Calculated properties

WTiMo₂S₈ in Imm2, #44, neutral Mo vacancy, relative to the pure elements, supercell of 24 atoms by r2SCAN+D3(BJ) (remark: doubtful: the cell, or its vacuum, may be too small for this result) => defect formation energy 6.49 eV
VCuZn₆ in P4/mmm, #123, neutral antisite vanadium on the Zn sublattice (next to 2 Cu, 2 V and 8 Zn), relative to the pure elements, supercell of 32 atoms by DFT-PBEsol => defect formation energy 0.27 eV
ordered Sn₀.₄₃₇₅Si₀.₀₆₂₅Ge₀.₅ in P1, #1, neutral Ge vacancy (site 2 of 8), relative to the pure elements, supercell of 32 atoms by DFT-PBEsol (remark: doubtful) => defect formation energy 0.71 eV
Pd₃Bi₂S₂ in I2₁3, #199, neutral Bi self-interstitial, relative to the pure elements, supercell of 28 atoms by PET-OMAD-S (machine-learned potential) => defect formation energy 2.38 eV
TcF2Cl2 in Cmmm, neutral Tc vacancy, 30-atom cell, from the pure elements by rVV10 => defect formation energy 5.75 eV
In5AlAs4Sb2 in P1, neutral Cu interstitial, 24-atom cell, from the pure elements by PET-MAD-S 1.6 (machine-learned potential) => defect formation energy 0.89 eV
ordered Ge₁.₇₅Si₀.₂₅C in P3m1, #156, neutral C vacancy (site 1 of 4), relative to the pure elements, supercell of 36 atoms by DFT-PBEsol => defect formation energy -3.50 eV
RbMgIrCl6 in P312, neutral Cl vacancy, 27-atom cell, from the pure elements by DFT-r2SCAN => defect formation energy 3.01 eV
Mn₆FeGaN₂ in Fm-3m, #225, neutral Ga vacancy, relative to the pure elements, supercell of 40 atoms by DFT-PBEsol (remark: doubtful) => defect formation energy 3.25 eV
Rb₂KTlBr₄ in P2/m, #10, neutral Rb vacancy (site 2 of 2), relative to the pure elements, supercell of 32 atoms by DFT (LDA) (remark: doubtful: it includes the strain energy of another functional's geometry) => defect formation energy 4.48 eV
La₄Si₃ in I-43d, #220, neutral Si vacancy, 28-atom simulation cell, La-rich chemical potentials by DFT-PBEsol => defect formation energy 0.31 eV
Ti₆AuAs₂ in P31m, #157, neutral interstitial C, relative to the pure elements, supercell of 27 atoms by MACE-MPA-0 (machine-learned potential) => defect formation energy -0.03 eV